Calculated properties

Si-I, pair made of a substitutional Bi dopant and a substitutional Te dopant (Bi(Si)–Te(Si)), charge 0, spin 1/2, about C3v symmetry, nucleus: Si with 4 Si at 2.35 to 2.36 Å, 5.72 Å from the atom with the most spin, mean of 6 alike
functional: HSE06
remark: probably depends on the cell's size
∫(ρ↑ − ρ↓) dV over the atom's Voronoi cell: 0.006 electrons
s-projected spin magnetization within the atom's PAW sphere: 0.002 electrons
atomic p spin population ρ_p (PAW sphere): 0.001 electrons

polar o-ZrO2 with 6.25% of the cations replaced by Ca and 3.12% of the O sites left vacant as compensation, on a (001) polar-phase template at -2% epitaxial strain, in its own energetically favored orientation, one Zr30Ca2O62 quasirandom configuration
functional: PBEsol
remark: not checked against measurements; the monoclinic phase is strongly distorted
total energy minus that of the monoclinic film: -5.8 meV per formula unit